Simulation summary

Formula & Symmetry & System & Method & Remark & Result \\
\hline
a-In-Zn-O (cation ratio In:Zn = 5:1) & - & In atom (bonded to 6 O at 2.17 to 2.28 Å), melt-quench model no. 6, without defects & HSE06 on r2SCAN geometries & such values missed their lab check, which had only other elements; a learned potential made the glass & nuclear quadrupole interaction constant C_Q(¹¹⁵In) 139 MHz \\
bare ZrN(100) & - & etch step *Zr + *NH2 + HF(g) → *Zr-F + NH3(g) (HF turning NH2 into NH3; once the site has reacted with 2 HF), 1.36 nm² cell & RPBE//r2SCAN+rVV10 & not checked against measurements; its electronic state is in doubt & reverse activation energy from the adsorbed products 1.72 eV \\
4H-silicon carbide & P6$_3$mc, no. 186 & Ir in an interstitial position, 4H polytype, charge 0, spin 1/2, about C1 symmetry, nucleus: C with 4 Si at 1.82 to 2.06 Å and 1 Ir at 2.15 Å, 3.36 Å from the atom with the most spin & r2SCAN on HSE06 geometries & - & Voronoi spin population of the atom 0.063 electrons \\
In-Ga-Zn oxide (amorphous, 2:1:1 metal atomic ratio) & - & In atom (bonded to 5 O; 2.60 Å from the defect) at interstitial H (charge -1; as H on metal; nearest metals Ga at 1.6 Å, In at 2.6 Å, Ga at 2.7 Å, Zn at 2.7 Å and Ga at 2.8 Å) & DFT-r2SCAN & not checked against measurements; a learned potential made the glass; usually not the lowest form at this charge; without the cell's charged background, about 0.2 eV higher per unit of positive charge; with the core hole its sign may differ & initial-state In 1s core-level shift (CLS) from the mean In binding energy in the defect-free film 0.37 eV; initial-state In 1s core-level shift (CLS) from the same atom's binding energy in the pristine structure -0.02 eV \\
In-Ga-Zn oxide (amorphous, 2:3:1 metal atomic ratio) & - & Ga atom (bonded to 4 O at 1.82 to 1.88 Å) (the lower in coupling of 2 such), melt-quench model no. 8, without defects & HSE06 on r2SCAN geometries & such values missed their lab check; a learned potential made the glass & gallium-71 quadrupolar coupling C_Q -16.1 MHz \\
In-Ga-Zn oxide (amorphous, 5:1:3 metal atomic ratio) & - & melt-quench model no. 6, without defects & HSE06 ΔSCF on r2SCAN geometries & such values missed their lab check; a learned potential made the glass & Δ[E$_B$(O 1s) − E$_B$(In 3d)] (mean binding energies, relative to crystalline In$_2$O$_3$) -0.06 eV; change in the site-averaged binding-energy spacing ΔE$_B$(O 1s − Ga 2p) on going from crystalline β-Ga$_2$O$_3$ to the sample -0.32 eV; Δ[E$_B$(O 1s) − E$_B$(Zn 2p)] (mean binding energies, relative to crystalline ZnO) -0.35 eV \\
O-precovered Ru(0001) (0.25 ML, hcp sites, 2×2) & - & C atom (bonded to 3 H and N) of intact adsorbed HNEtMe, coverage = 0.99/nm2 & r2SCAN on r2SCAN+rVV10 geometries & - & Bader atomic charge q(C) in the electronic ground state 0.27 e; C Bader charge (core-hole state, incl. hole charge) -0.82 e; core-hole-induced increase in the adsorbate's Bader electron count (overestimates CT) 0.32 \\
hydroxylated wz-ZnO(0001) with 5.6 OH per nm² in bridging positions & - & band of the Zn-O stretch of O bonded to Hf and Zn (mixed with the Zn-O stretch of OH bonded to Hf and Zn; one mode per cell) at the reacting site after the step O-H* + HfCl4 → O-HfCl3* + HCl, 1.1 nm² surface cell & rev-vdW-DF2 & such values missed their lab check in r2SCAN+rVV10; the slab has an unscreened polarization field; the product may have lower forms & band position (harmonic approximation) 448 cm⁻¹ \\
amorphous Ga-Zn oxide (Ga:Zn = 2:1) & - & O atom (bonded to 2 Ga and 1 Zn; 3.86 Å from the defect) at an O vacancy (charge +2; the missing O was bonded to 2 Ga and 1 Zn; nearest metals Ga at 2.1 Å, Zn at 2.1 Å, Ga at 2.5 Å, Zn at 2.8 Å and Ga at 3.1 Å) & DFT-r2SCAN & such values missed their lab check; a learned potential made the glass; includes a lasting rearrangement of the glass & electric quadrupole coupling constant C_Q of the O-17 nucleus 5.35 MHz; quadrupolar asymmetry 0.27 \\
amorphous InGaZnO4 (cooled at 270 K/ps) & - & O atom (bonded to 3 Zn; to 1 In and 3 Zn without the defect; 2.92 Å from the defect) at an O vacancy with one H 3.5 Å away (charge -1; as H on metal; the missing O was bonded to 1 In and 3 Zn; the metals nearest to the vacant site are In at 1.6 Å, In at 1.8 Å, Zn at 2.0 Å, Zn at 3.6 Å and In at 3.9 Å) & HSE06 on r2SCAN geometries & such values missed their lab check; a learned potential made the glass; metals trap two of the electrons, and in HSE06 such forms are almost never as stable as charge +1; includes a lasting rearrangement of the glass & electric quadrupole coupling constant C_Q of the O-17 nucleus 4.94 MHz \\
otherwise H-passivated Si(001)-(2×1) surface & - & gain peak (mostly the antisymmetric stretch of H bonded to Ge and Si) in the infrared difference spectrum (after less before, reacting groups only, field normal to the surface, 20 cm-1 line width) of the step Cl* + H* → HCl(g) (with both atoms from the first of two neighbouring top atoms that aren't dimerised (SiH-Cl and GeH-H); each site atom also has an outer H), 2.4 nm² surface cell & r2SCAN+rVV10 & not checked against measurements; the product may have lower forms & gain in integrated IR intensity per cell, taken as that of one line of matching height 8.8 km/mol \\
ferroelectric Pca2_1 Hf$_{0.5}$Zr$_{0.5}$O$_2$(001) film sandwiched between Ta-terminated TaN(111) electrodes under short-circuit conditions & - & 8 cation planes thick, ordered alloy, rock-salt TaN strained to fit the film, abrupt single-domain model, polarization counted from cubic fluorite, with 1/2 N added for each outermost cation at its top interface, polarized away from the top interface, at the interface that the polarization points away from & r2SCAN+rVV10 & not checked against measurements; an electrode reconstructed & distance between the film's outermost cation plane and the first electrode plane 2.91 Å; electrode rumpling (first atomic layer) 0.10 Å; areal charge density σ of the nearer electrode half from Bader analysis 9.66 e/nm²; average atoms-in-molecules (AIM) charge q(N) of the film's outermost nitrogen -1.71 e; average atoms-in-molecules (AIM) charge q(O) of the film's outermost oxygen -1.33 e; max. height of film N above the film's terminating cation layer 1.56 Å \\
otherwise clean (10$\bar{1}$0)-oriented InN surface & - & reaction Ga(CH3)2* → GaCH3* + CH3* (decomposition of an adsorbed fragment; the group's CH3 moves to a surface In atom that is three or more bonds from its site, and its Ga atom bonds to a surface N atom that is two bonds from its site) at two bonded surface atoms (In-H and N-Ga(CH3)2), 1.61 nm² supercell & transition-state theory on HSE06-D3(BJ)//r2SCAN+rVV10 & r2SCAN+rVV10 missed its lab check on barriers & log10 of k in 1/s for the activated step at a temperature of 400 °C 9.0; log10 of k in 1/s for the activated step at a temperature of 550 °C 9.6; log10 of k in 1/s for the activated step at a temperature of 700 °C 10.0 \\
zircon-type hafnium silicate & - & substitutional P impurity at the Si site paired with a substitutional Ti impurity at the Hf site, charge -2, spin 1/2, about C1 symmetry, nucleus: Hf with 8 O at 2.10 to 2.30 Å, 3.65 Å from the atom with the most spin & r2SCAN on HSE06 geometries & - & Voronoi spin population of the atom 0.005 electrons \\
CH$_3$C(CH$_2$)(CH$_3$)N* dissociation to CH$_3$C(CH$_2$)CH$_3$* + N* on B/Mo(110) with 23.2 B atoms/nm² & - & supercell area of 1.12 nm² & RPBE//rev-vdW-DF2 & - & E$_a$ from the adsorbed reactant 1.15 eV; activation barrier for the back reaction starting from separately adsorbed products 1.30 eV; transition-state energy relative to that on the clean surface, both referenced to the gas phase 0.89 eV \\
reaction Hf(HN(CH3)2)(N(CH3)2)2Cp(NH)* → Hf(N(CH3)2)2Cp(NH)* + HN(CH3)2* on Hf/N-terminated HfN(100) & - & - & harmonic transition-state theory on RPBE//rev-vdW-DF2 & the barrier may be far too high, as the path may not begin at the reactant's lowest pose; no saddle, as the path falls straight to the products & log10 of the forward rate constant in s⁻¹ at 200 °C 2.4; log10 of the forward rate constant in s⁻¹ at 300 °C 4.1; log10 of the forward rate constant in s⁻¹ at 400 °C 5.3; log10 of the reverse rate coefficient in s⁻¹ per surface site at 300 °C, for unit coverages of the reacting species -1.9 \\
amorphous In-Ga-Zn oxide (In:Ga:Zn = 5:1:6) & - & O atom (neighbours Zn at 2.02 Å (which has 4 O), Ga at 2.07 Å (5 O), Zn at 2.10 Å (4 O), In at 2.21 Å (5 O); 3.83 Å from the defect) at an O vacancy (charge +2; the missing O was bonded to 4 Zn; nearest metals Zn at 2.0 Å, Zn at 2.1 Å, Zn at 2.1 Å, Zn at 2.3 Å and Ga at 3.3 Å) & LAK on r2SCAN geometries & such values missed their lab check; a learned potential made the glass & electric quadrupole coupling constant C_Q of the O-17 nucleus -2.86 MHz; quadrupolar asymmetry 0.66 \\
surface step CHCHCHCHC* → CHCHCHC* + CH* on aluminum/copper-terminated η2-CuAl(001), cell axes b < c < a & - & - & harmonic transition-state theory on rev-vdW-DF2 & this method missed its lab check on barriers & log10 of the forward rate constant in s⁻¹ at 200 °C -2.2; log10 of the forward rate constant in s⁻¹ at 300 °C 0.4; log10 of the forward rate constant in s⁻¹ at 400 °C 2.3; log10 of the reverse rate coefficient in s⁻¹ per surface site at 300 °C, for unit coverages of the reacting species 3.3 \\
wurtzite gallium nitride & P6$_3$mc, no. 186 & substitutional Sn impurity at the Ga site paired with a Ga vacancy, charge 0, spin 1, about Cs symmetry, nucleus: Ga with 4 N at 1.92 to 1.95 Å, 1.93 Å from the atom with the most spin, mean of 2 alike & r2SCAN on HSE06 geometries & the isotropic part lacks core polarization; in a test radical the isotropic part was over 25% off the all-electron value & A$_{iso}$(⁶⁹Ga) -51.0 MHz; b(⁶⁹Ga) (axial hf term, A∥ = a + 2b) 1.59 MHz \\
wurtzite Al$_{0.67}$Sc$_{0.33}$N(0001) film sandwiched between Ti-terminated TiN(111) electrodes under short-circuit conditions & - & 8 cation planes thick, ordered alloy with zigzag chains of the rarer cation, rock-salt TiN strained to fit the film, abrupt single-domain model, polarized from bottom to top, with one added N atom in the layer of cation plane 6 from the bottom, one per 55 Å², neutral cell & PBEsol with a finer k-mesh on r2SCAN+rVV10 geometries & not checked against measurements; the electrode is strained by up to 5.6% & uncorrected formation energy of the extra N referenced to N$_2$ at 0 K 2.33 eV \\
Ta(CH$_3$)$_4$Br···Al(CH$_3$)$_2$Br product complex formed by gas-phase ligand exchange between Ta(CH$_3$)$_3$Br$_2$ and Al(CH$_3$)$_3$ & - & singlet spin state & ωB97M-V//ωB97X-D3(BJ) & not checked against measurements & relative enthalpy ΔH at 298 K (isolated reactants taken as zero) -68.8 kJ mol⁻¹ \\
h-BN & P63/mmc & C on B's site next to a vacancy of B, at the measured lattice, charge -2, atom: B with 4 N at 1.54 to 1.62 Å, 1.6 Å from the defect & r2SCAN ΔSCF & such values missed their lab check, which had only other elements & B 1s BE shift vs. pristine crystal -1.81 eV; initial-state B 1s binding-energy shift with respect to the pristine crystal -1.76 eV; core-hole screening component of the boron 1s XPS chemical shift vs. the defect-free crystal -0.05 eV \\
aminated (001)-oriented monoclinic HfO$_2$ with surface densities of 3.8 nm⁻² for bridging NH$_2$ and 3.8 nm⁻² for bridging OH & - & C atom (in C8H25N4Sn; bonded to 3 H and N; 1.8 Å above the adsorbate-free surface's top heavy atom; one of 2 alike) of reacted Sn(NMe2)4 (turned into C8H25N4Sn (with H from the slab, on Hf and N)), coverage = 0.95/nm2 & PBEsol ΔSCF on r2SCAN+rVV10 geometries & its lab check passed, but had no case like this; the surface is metastable, as it has a lower form; other products may be lower & C 1s binding energy (referenced to the vacuum level of the adsorbate-free surface, calibrated to one measured line) 290.30 eV \\
V_O near the interfaces of a HfO$_2$/SiO$_2$ bilayer on Si(001) & - & 1.7 Å on the a-SiO$_2$ side of interface 3, the second one between SiO$_2$ and HfO$_2$, site bonded to 2 Si atoms & DFT-r2SCAN & one site in one model; one charge is only metastable; not converged with the cell's size; the same calculation in HSE06 missed its lab check & +2/0 CTL with respect to the VBM of Si -0.31 eV \\
Ruddlesden-Popper Sr$_5$Ti$_4$O$_{13}$ supercell (2 f.u.) containing 1 Al and 1 Nb on the Ti sublattice & - & most stable configuration found, fully relaxed cell, C2 symmetry & r2SCAN+rVV10 & not checked against measurements & O character of the VBM 0.99; fractional contribution of titanium to the conduction band edge 0.95 \\
gaseous SiH(NEt2) & - & name: (diethylamido)hydridosilicon & binary-encounter-Bethe (BEB) theory on G0W0 levels//ωB97X-D3(BJ) & not checked against measurements & incident electron energy at maximum ionization cross section 68 eV \\
IrSi & Pnma & Co migration by the vacancy mechanism, on Ir's site, paired with a vacancy of Ir, axes b < a < c & PBEsol on r2SCAN geometries & not checked against measurements & solute–vacancy binding enthalpy at 0 K (positive when the pair is bound) 0.04 eV \\
reaction SiCl$_4$* → SiCl$_3$* + Cl* on Si-terminated NiSi$_2$(111) precovered with 8.7 Cl per nm² & - & supercell area of 1.15 nm² & rev-vdW-DF2 & the barrier may be too high, as the path starts above the reactants' lowest state; the surface itself rearranges; the layer rearranges into a higher form than its reference, and a lower one may exist; the barrier may be too low, as DFT didn't follow the whole path & Si-Cl bond length in the transition state (breaking bond) 2.93 Å; imaginary frequency of the transition state (magnitude, rigid slab) 46 cm⁻¹; net QTAIM charge on the adsorbate in the transition state -0.59 e; ΔE$_{ZPE}$‡ for the forward reaction -0.04 eV \\
bond scission of adsorbed SiHSi that gives SiH* and Si* on rhodium (100) & - & - & rev-vdW-DF2 & not checked against measurements; an adsorbate has partly split & reaction energy relative to isolated adsorbed species, without coadsorbate interactions -0.15 eV \\
surface reaction CO(ads) → C(ads) + O(ads) on Ir(111) with CO preadsorbed at a coverage of 3.9 nm⁻² & - & supercell area of 1.03 nm² & rev-vdW-DF2 & not checked against measurements & reaction energy relative to isolated adsorbed species, without coadsorbate interactions 1.18 eV \\
bixbyite In2O3 & Ia-3 & Cd on In's site, charge +1, spin 1, on the In site with 6 O at a mean 2.19 Å, about C2 symmetry, nucleus: In with 6 O at 2.13 to 2.22 Å, 4.33 Å from the atom with the most spin, mean of 2 alike & PBEsol on HSE06 geometries & a lower, rearranged state exists & ¹¹⁵In nuclear quadrupole coupling constant -104 MHz; Voronoi spin population of the atom 0.000 electrons \\
threefold-coordinated In atom (two As neighbors, one O neighbor, one dangling bond) near the Al$_2$O$_3$/In-terminated InAs(001) interface & - & 0.7 Å into the InAs from interface 2, the lower cation-terminated (001) face of InAs against Al2O3, total charge 0, reaction: among the atoms of In• + HF, a step that breaks In-As and F-H and forms In-O, In-H and Al-F & DFT-HSE06 & one path at one site in one model; a more direct path may be much lower; not checked against measurements & E$_a$,fwd 0.19 eV \\